[HSE06 hybrid DFT] HfO₂ [No. 29], Y-H pair (Y_{Hf}–Hᵢ), charge +1, spin 1/2, about C1 symmetry, nucleus: Hf with 7 O at 2.09 to 2.25 Å, 2.1 Å from the atom with the most spin (remark: the electron may be partly the host's own): net unpaired spin inside the atomic Voronoi polyhedron = -0.010 electrons, spin-up minus spin-down s occupation in the atom's PAW sphere = -0.001 electrons, p-orbital spin population in the atom's PAW sphere = -0.001 electrons, integrated d spin density inside the atomic PAW sphere = -0.010 electrons
[HSE06 hybrid DFT] 4H-SiC, Be-P pair (Be_{Si}–P_{C}), 4H polytype, charge 0, spin 1/2, on the hexagonal site of Si and the quasi-cubic site of C, about C1 symmetry, nucleus: P with 1 Be at 2.12 Å and 3 Si at 2.16 to 2.17 Å, part of the defect and with the most spin: net unpaired spin inside the atomic Voronoi polyhedron = 0.253 electrons, spin-up minus spin-down s occupation in the atom's PAW sphere = 0.023 electrons, p-orbital spin population in the atom's PAW sphere = 0.171 electrons, integrated d spin density inside the atomic PAW sphere = -0.001 electrons